Calculations on a V_O–N pair near the orthorhombic HfO$_{2}$(100)/amorphous SiO$_{2}$ heterointerface (0.3 Å into the orthorhombic HfO2 from interface 1) with hybrid DFT (HSE06) (remark: one site in one model) yield a net spin moment of the cell at charge 0 of 1 Bohr magnetons, a closest-neighbor bond length of the N atom, to Si, charge state 0 of 1.691 angstrom, an intrinsic atomic orbital (IAO) partial charge of N in charge state 0 of -0.73 e and a largest Hirshfeld atomic magnetic moment, on N, in charge state 0 of 0.72 Bohr magnetons.
With hybrid DFT (HSE06), we obtain for Si-site Al complexed with H in the vicinity of the interface between SiO$_{2}$ and basal-plane 4H-SiC (3.2 Å into the 4H-SiC from interface 1, the Si face, (0001), of 4H-SiC against SiO2) (remark: one site in one model) a net spin moment of the cell at charge 0 of 0.00 Bohr magnetons.
Calculations on oxygen vacancy near the GeO$_{2}$/Ge(111) interface (2.3 Å into the amorphous GeO2 from interface 1, at a site bonded to 2 Ge) with hybrid DFT (HSE06) (remark: one site in one model) yield a net spin moment of the cell at charge +1 of 1 Bohr magnetons, a shortest Ge-Ge distance across the vacancy in charge state +1 of 3.18 angstrom and a largest Hirshfeld atomic magnetic moment, on Ge, in charge state +1 of 0.28 Bohr magnetons.